* monoclinic Y2Pd3Si2 (space group C2/m, No. 12): r2SCAN meta-GGA average Y Bader charge 1.68 e, average Pd Bader charge -0.90 e, average Si Bader charge -0.34 e
* LiBa2PaS5 (space group Cmc21): r2SCAN+rVV10 average Li Bader charge 0.88 e, average Ba Bader charge 1.48 e, average Pa Bader charge 2.32 e, average S Bader charge -1.23 e
* tetragonal Yb2Fe3Si5 (space group P4/mnc, No. 128): r2SCAN meta-GGA average Yb Bader charge 1.36 e, average Fe Bader charge -0.32 e, average Si Bader charge -0.35 e
* orthorhombic V12MnAl3 (space group Pmmm, No. 47): r2SCAN meta-GGA average V Bader charge 0.20 e, average Mn Bader charge -1.08 e, average Al Bader charge -0.43 e
* orthorhombic Tm(OH)2Cl (space group Pnma, No. 62): r2SCAN+rVV10 average Tm Bader charge 2.25 e, average O Bader charge -1.33 e, average H Bader charge 0.59 e, average Cl Bader charge -0.77 e
* monoclinic LiTlHgTe2 (space group C2/m, No. 12): r2SCAN+rVV10 average Li Bader charge 0.88 e, average Tl Bader charge 0.49 e, average Hg Bader charge 0.13 e, average Te Bader charge -0.75 e
* tetragonal Ra2ThS6 (space group P4_2/nmc, No. 137): r2SCAN+rVV10 average Ra Bader charge 1.55 e, average Th Bader charge 2.33 e, average S Bader charge -0.91 e
* tetragonal PtSeCl (space group P4_2/mmc, No. 131): r2SCAN meta-GGA average Pt Bader charge 0.34 e, average Se Bader charge 0.07 e, average Cl Bader charge -0.40 e
* rhombohedral HgIn2NpI6 (space group R3, No. 146): r2SCAN+U average Hg Bader charge -0.01 e, average In Bader charge 0.68 e, average Np Bader charge 1.92 e, average I Bader charge -0.55 e
* monoclinic Rb6SeI2Cl2 (space group C2/m, No. 12): r2SCAN+rVV10 average Rb Bader charge 0.82 e, average Se Bader charge -1.51 e, average I Bader charge -0.84 e, average Cl Bader charge -0.87 e
* hexagonal Y3RhIr2In3 (space group P-62m, No. 189): r2SCAN meta-GGA average Y Bader charge 1.70 e, average Rh Bader charge -1.36 e, average Ir Bader charge -1.94 e, average In Bader charge 0.04 e
* hexagonal Y3RhPd2Sn3 (space group P-62m, No. 189): r2SCAN meta-GGA average Y Bader charge 1.69 e, average Rh Bader charge -1.20 e, average Pd Bader charge -1.46 e, average Sn Bader charge -0.32 e
* orthorhombic FeCo14Ga (space group Cmmm, No. 65): r2SCAN meta-GGA average Fe Bader charge 0.28 e, average Co Bader charge -0.03 e, average Ga Bader charge 0.20 e
* Sr2AmSbO6 (space group P21/c): r2SCAN meta-GGA average Sr Bader charge 1.62 e, average Am Bader charge 2.05 e, average Sb Bader charge 3.02 e, average O Bader charge -1.38 e
* tetragonal Y5Ru4Rh (space group P4/mmm, No. 123): r2SCAN meta-GGA average Y Bader charge 1.52 e, average Ru Bader charge -1.53 e, average Rh Bader charge -1.50 e
* Sm3Si6N11 (space group P4bm): r2SCAN meta-GGA average Sm Bader charge 2.05 e, average Si Bader charge 3.19 e, average N Bader charge -2.30 e